DFT results

1. In2AlSb3 (I-4m2, #119), (1 0 0) facet, thickness t = 6.8 Å: DFT-PBEsol (remark: doubtful) work function 4.65 eV
2. InGa4AlN6 (Cm), neutral Ga vacancy (site 2 of 4), 36-atom cell, from the pure elements: DFT (LDA) formation energy 8.07 eV
3. hexagonal gallium(II) sulfide, ultrathin sheet, 4 layers thick: PBE+D3 electron affinity 3.88 eV
4. TaIrCo2 (P4/mmm, #123): DFT-PBEsol density of states within about 0.4 eV of the Fermi level 0.923 states/eV per atom
5. TaGeC2 (P6_3mc, #186): DFT (LDA) formation energy 0.39 eV/atom
6. GaAl3O6 (R3, #146), Sn_Al (site 1 of 3), 1/12 substitution: PBE+D3(BJ) net spin moment of the cell 0.926 μB, largest spin moment on one atom 0.251 μB
7. TaNb (Cmmm, #65), (0 1 0) facet, thickness t = 13.9 Å: DFT-PBEsol work function 4.71 eV
8. chalcopyrite copper indium diselenide (I-42d, #122): DFT-r2SCAN (remark: doubtful: it includes the strain energy of another functional's geometry) formation energy -0.56 eV/atom [expt.: formation enthalpy -200 kJ/mol]